{"compound": "SiO2 on Si(001)", "system": "Si dangling bond (backed by three Si, a model of the Pb1 centre) with added S (charge -1; at the interface; nearest its centre are S at 1.0 Å, Si at 1.0 Å and Si at 2.5 Å) in a stack", "method": "PBEsol on HSE06 geometries", "remark": "atoms' shifts narrowly missed their lab check; one small model of the interface", "initial-state O 1s binding-energy shift caused by the defect (one atom 3.5 Å from the defect's centre) [eV]": -0.52, "initial-state O 1s binding-energy shift caused by the defect (one atom 3.7 Å from the defect's centre, the 3rd highest in value of 3 sorts there) [eV]": -0.55, "initial-state O 1s binding-energy shift caused by the defect (one atom 3.7 Å from the defect's centre, the 2nd highest in value of 3 sorts there) [eV]": -0.43, "initial-state O 1s binding-energy shift caused by the defect (one atom 3.7 Å from the defect's centre, the highest in value of 3 sorts there) [eV]": -0.35, "initial-state O 1s binding-energy shift caused by the defect (mean over 2 atoms 3.8 Å from the defect's centre) [eV]": -0.47, "initial-state O 1s binding-energy shift caused by the defect (one atom 3.9 Å from the defect's centre) [eV]": -0.41}
{"compound": "amorphous Al2O3 on amorphous In3GaZn2O8", "system": "O vacancy (charge +2; 5.2 Å into the amorphous In3GaZn2O8 from the interface; nearest its centre are Zn at 1.7 Å, O at 1.8 Å and Zn at 2.1 Å) in a stack", "method": "PBEsol on HSE06 geometries", "remark": "atoms' shifts narrowly missed their lab check; one small model of the interface; includes a wider rearrangement of the stack", "initial-state O 1s binding-energy shift caused by the defect (one atom 3.2 Å from the defect's centre, the higher in value of 2 sorts there) [eV]": 0.38, "initial-state O 1s binding-energy shift caused by the defect (one atom 3.5 Å from the defect's centre) [eV]": 0.24, "initial-state Ga 2p binding-energy shift caused by the defect (one atom 3.5 Å from the defect's centre) [eV]": 0.29, "initial-state O 1s binding-energy shift caused by the defect (one atom 3.6 Å from the defect's centre) [eV]": 0.40, "initial-state Zn 2p binding-energy shift caused by the defect (one atom 3.6 Å from the defect's centre) [eV]": 0.41}